Computed values

| Compound | Case | Theory | Remark | Result |
|---|---|---|---|---|
| P42/nmc tetragonal HfO₂ containing 6.25% lanthanum and 6.25% phosphorus on the metal sites | stress-free, one quasi-random Hf28La2P2O64 cell | r2SCAN+rVV10 | the tetragonal cell is distorted, and is tetragonal only on average; the cell is held, and may deform if free | Z*(La), mean 4.26 e; Z*(Hf), mean 5.22 e; Z*(P), mean 4.08 e; Z*(O), mean -2.55 e |
| monoclinic Hf₀.₅Zr₀.₅O₂ (P21/c) alloyed with La and P at 3.12% and 3.12% of the metal sites, respectively | stress-free, one quasi-random Hf15Zr15LaPO64 cell | r2SCAN+rVV10 | - | Z*(La), mean 4.27 e; Z*(Hf), mean 5.22 e; Z*(Zr), mean 5.23 e; Z*(P), mean 4.14 e; Z*(O), mean -2.58 e |